First-principles data

When MgNiTh2N4 (Pmm2) is calculated with r2SCAN meta-GGA, the longest Th bond length in the first coordination shell is 2.726 Å.